{"formula": "Ge(111):H (one H per top Ge atom) after 7.2 nm⁻² of the H is displaced by Br", "case": "removal of one surface atom as GeBr4(g), 1.25 nm² surface cell", "xc": "r2SCAN+rVV10", "remark": "not checked against measurements; an upper bound", "energy cost of removal at the easiest site found, with any ligands abstracted from the surface [eV]": 5.37}
{"formula": "near-interface H interstitial at Al2SiO5 on GaN(0001)", "case": "interface 2: amorphous Al2SiO5 on the (000-1) N-terminated face of GaN, site 2.8 Å into the Al2SiO5, bonded to 1 O at q = +1, to 1 Al at q = -1", "xc": "HSE06", "remark": "one site in one model; not converged with the cell's size; its depth differs with its charge; this method missed its lab check", "U_eff (q = 0) [eV]": -3.25}
{"formula": "reaction Ti(C6H6)* → Ti* + C6H6* on Si/Ti-terminated C54-TiSi2(131) (axes a < b < c)", "xc": "r2SCAN+rVV10//rev-vdW-DF2", "remark": "the same calculation in rev-vdW-DF2 missed its lab check; a much lower path may exist; only an estimate, as no saddle converged", "energy barrier for the surface reaction from the adsorbed initial state [eV]": 1.72}
{"formula": "gaseous Se(NHMe)(NEtMe)", "case": "name: (ethylmethylamido)(methylamido)selenium", "xc": "G0W0@ωB97X-D3(BJ)//ωB97X-D3(BJ)", "remark": "not checked against measurements", "IE of occupied level 14, numbered from the top with degenerate levels merged [eV]": 20.9, "IE of occupied level 15, numbered from the top with degenerate levels merged [eV]": 21.6, "IE of occupied level 16, numbered from the top with degenerate levels merged [eV]": 22.8, "IE of occupied level 17, numbered from the top with degenerate levels merged [eV]": 24.1, "IE of occupied level 18, numbered from the top with degenerate levels merged [eV]": 27.4, "IE of occupied level 19, numbered from the top with degenerate levels merged [eV]": 28.2}
{"formula": "V_In near the HfO2/In-terminated InAs(001) interface", "case": "3.5 Å into the InAs from interface 2, the lower cation-terminated (001) face of InAs against HfO2, at a site bonded to 4 As, Fermi level at the VBM of InAs, against tetragonal In", "xc": "HSE06", "remark": "one site in one model; not converged with the cell's size; a hybrid's energy for a metal is a doubtful reference; not checked against measurements", "defect formation energy in charge state -1 [eV]": 3.15}
{"formula": "amorphous Ga2O3", "case": "O atom (bonded to 3 Ga; 2.96 Å from the defect) at an O vacancy holding one H (charge -1; as H on metal; the missing O was bonded to 3 Ga; nearest metals Ga at 1.5 Å, Ga at 1.7 Å, Ga at 2.0 Å, Ga at 3.1 Å and Ga at 3.3 Å)", "xc": "LAK on r2SCAN geometries", "remark": "such values missed their lab check; a learned potential made the glass; metals trap two of the electrons", "¹⁷O quadrupole coupling constant (C_Q) [MHz]": 3.60}
{"formula": "diffusion of the Ti vacancy along the Σ5 (210)[001] symmetric tilt grain boundary in rock-salt TiN", "xc": "PBEsol", "remark": "not checked against measurements", "migration activation energy Ea,m parallel to [001] [eV]": 3.29, "migration activation energy Ea,m parallel to [1-20] [eV]": 3.16, "lowest activation energy for migration along the boundary minus that in the bulk [eV]": -0.86, "migration barrier in the easiest direction minus the bulk's, plus the segregation energy [eV]": -1.16}
{"formula": "unmodified NiAl (110) surface", "case": "ordered monolayer of the carboxylic acid C11H5F17O2 (R-COOH → RCOO* + ½ H2, R = 1H,1H,2H,2H-perfluorodecyl), 2-molecule cell, 3.46 molecules/nm²", "xc": "r2SCAN+rVV10 on rev-vdW-DF2 geometries", "remark": "this kind of calculation missed its lab check; such changes were mostly too negative", "change in work function after coating (Δφ) [eV]": -0.03}
{"formula": "gas-phase protonolysis TS for Ru(OH)2Cl2 + H2O → Ru(OH)3Cl + HCl", "case": "S = 0 pathway", "xc": "ωB97X-D3(BJ)", "imaginary frequency magnitude [cm^-1]": 1066, "sum of Hirshfeld charges on the atoms of the first reactant [e]": -0.10}
{"formula": "adsorbate-free Al(111)", "case": "reaction SiCl4 → SiCl3* + Cl* (dissociative adsorption), 1.10 nm² surface cell", "xc": "r2SCAN+rVV10", "remark": "this method missed its lab check on barriers", "activation barrier relative to the adsorbed state [eV]": 0.92, "ΔE‡ measured from the infinitely separated reactants [eV]": 0.56, "activation energy for the back reaction [eV]": 1.57, "ΔE‡_overall, largest rise from any state to a subsequent one [eV]": 0.92}
{"formula": "the gas-phase protolysis Al(C2H5)Cl2 + HCl → AlCl3 + C2H6", "xc": "transition-state theory with Eckart tunneling on r2SCAN-D4//ωB97X-D3(BJ)", "remark": "the same calculation in ωB97M-V missed its lab check on rates", "log10 k at 100 °C (high-pressure limit, k in cm³ molecule⁻¹ s⁻¹)": -12.5, "log10 k at 200 °C (high-pressure limit, k in cm³ molecule⁻¹ s⁻¹)": -12.7, "log10 k at 300 °C (high-pressure limit, k in cm³ molecule⁻¹ s⁻¹)": -12.7, "log10 k at 400 °C (high-pressure limit, k in cm³ molecule⁻¹ s⁻¹)": -12.8}
{"formula": "a-InGaZnO4", "case": "reaction Zn-O + NH3 → Zn-NH2 + H-O of one molecule with one Zn-O bond, at one 2.01 Å bond picked as typical, with the attacked Zn bonded to 4 O, and the leaving O to 2 Zn and 2 In at angles of 107°, 118° and 127° to the bond, before the molecule comes", "xc": "r2SCAN+rVV10", "remark": "a learned potential made the glass", "atoms-in-molecules (AIM) charge on the Zn undergoing attack [e]": 1.27, "QTAIM charge of the leaving O atom [e]": -1.28}
{"formula": "cristobalite-like GeSe2", "sg": "I-42d, No. 122", "case": "Au(Ge)", "xc": "HSE06", "distance between Au and its nearest neighbor Se in the -2 charge state [Å]": 2.52, "Δr(Au) from the lattice site, q = -2 [Å]": 0.08, "distance between Au and its nearest neighbor Se in the -3 charge state [Å]": 2.46, "Δr(Au) from the lattice site, q = -3 [Å]": 0.76}
{"formula": "CH3CH2CCH* on Co/Si-terminated CoSi2(110)", "xc": "RPBE//rev-vdW-DF2", "remark": "the same calculation in rev-vdW-DF2 missed its lab check on binding energies", "harmonic ΔG_ads at 200 °C, 10 Pa [eV]": -0.25, "harmonic ΔG_ads at 300 °C, 10 Pa [eV]": 0.03, "harmonic ΔG_ads at 400 °C, 10 Pa [eV]": 0.32}
{"formula": "otherwise H-covered Si(110)", "case": "band of the umbrella of SiH3 bonded to Si (one mode per cell) at the reacting site after the step Si2H6(g) → Si2H5* + H* (at two bonded surface atoms (bare Si and bare Ge)), 1.3 nm² cell", "xc": "rev-vdW-DF2", "remark": "not checked against measurements; the product may have lower forms", "per-cell infrared absorption intensity for light polarized normal to the surface [km/mol]": 28}
{"formula": "an As vacancy near the interface of HfO2 on Ga-terminated GaAs(001)", "case": "7.6 Å into the GaAs from interface 1, the upper cation-terminated (001) face of GaAs against HfO2, at a site bonded to 4 Ga", "xc": "HSE06", "remark": "one site in one model; shallow levels aren't counted; the defect moves or rebonds away from this site", "stable charge state at the VBM of GaAs [e]": 1, "stable charge q at the GaAs conduction-band edge Fermi level position [e]": -3}